First-principles data

| formula | method | remark | log10 k<sub>fwd</sub> (s⁻¹ per site, unit coverages) at 200 °C | log10 k<sub>fwd</sub> (s⁻¹ per site, unit coverages) at 300 °C | log10 k<sub>fwd</sub> (s⁻¹ per site, unit coverages) at 400 °C | log10 of the reverse rate constant in s⁻¹ at 300 °C, per site at unit coverages |
|---|---|---|---|---|---|---|
| surface reaction CH<sub>3</sub>C(CH)CC(CH<sub>2</sub>)CH<sub>3</sub>(ads) + O(ads) → CH<sub>3</sub>C(CH)CC(CH)CH<sub>3</sub>(ads) + OH(ads) on Ru(10-11) | harmonic transition-state theory on rev-vdW-DF2 | this method missed its lab check on barriers | -0.9 | 1.6 | 3.4 | 2.7 |
| elementary step *Al(CH<sub>3</sub>)<sub>2</sub> + *MoO<sub>2</sub>Br<sub>2</sub> → *Al(CH<sub>3</sub>)<sub>2</sub>Br + *MoO<sub>2</sub>Br on the Mo(111) surface | harmonic transition-state theory on r²SCAN+rVV10//rev-vdW-DF2 | the same calculation in rev-vdW-DF2 missed its lab check on barriers; the barrier may be too low, as DFT didn't follow the whole path | 5.0 | 6.2 | 7.1 | 3.1 |